- Ce$_{3}$B$_{2}$N$_{4}$ (space group Immm), spin-paired calculation: DFT-r2SCAN shear modulus μ 103 GPa, Young modulus 255 GPa
- VF4 (space group Cmce): r²SCAN+U+rVV10 calculated band-gap energy 2.04 eV
- CdGa$_{4}$Sb$_{4}$Te (space group Cm): r²SCAN+rVV10 mean atomic volume 29.6 Å^3/atom
- NbVBr$_{2}$Cl$_{2}$ (space group P2/c): r²SCAN+U+rVV10 mean atomic volume 23.4 Å^3/atom
- B$_{2}$O$_{3}$ (boric oxide) (space group Cc): TASK calculated band-gap energy 8.66 eV; vs observed: B2O3 (α, hexagonal, P3121): band gap 9.0 eV
- GdReO$_{4}$I$_{2}$ (space group I$\bar{4}$m2): DFT-r2SCAN net magnetic moment μ 0.00 Bohr magnetons per atom
- Li$_{2}$ZrTiO$_{4}$ (space group I$\bar{4}$m2): DFT-r2SCAN mass per unit volume 4.67 g/cm3, energy relative to the most stable decomposition products 48 meV/atom, cohesion energy 5.98 eV per atom, electronic DOS g(E$_{F}$) 0.16 per eV per atom
- Ca4Pd3Pt3Be2 (space group R-3m): DFT-r2SCAN mass per unit volume 8.63 g/cm3, energy relative to the most stable decomposition products 39 meV/atom, cohesion energy 4.56 eV per atom, electronic DOS g(E$_{F}$) 0.27 per eV per atom